Computed values

Within r2SCAN, NpIr2Si2 [P4/nmm, no. 129] is found to have a shortest Ir–Si distance of 2.38 Å and a shortest Np–Ir distance of 3.14 Å.
Sr3IrGa [Pmmn, no. 59] was studied in r2SCAN, where its C44 equals 1.9 GPa, its C55 equals 21.9 GPa and its C66 equals 29.5 GPa.